Computed values

[DFT-PBEsol] ordered Si0.5Ge0.25Sn0.25 (P3m1, No. 156), +0.5% [0001] uniaxial strain: density of states within about 0.2 eV of the Fermi level = 0.099 states/eV per atom
[DFT-PBEsol] NiFe2Ru (P4/mmm, No. 123), +1% [001] uniaxial strain: density of states within about 0.2 eV of the Fermi level = 1.296 states/eV per atom, mean Fermi velocity = 2.196 10⁵ m/s, spin polarisation near the Fermi level = -15.61 %, largest spin moment on one atom = 2.269 μB, energy relative to the unstrained cell = 0.958 meV/atom, uniaxial stress, positive in tension = 1.958 GPa
[DFT-PBE] MoNbTe4, two-dimensional crystal: density of states within about 0.2 eV of the Fermi level = 0.366 states/eV per atom
[DFT-PBE] ordered Hf0.5Zr0.5C (R-3m, No. 166): density of states within about 0.2 eV of the Fermi level = 0.146 states/eV per atom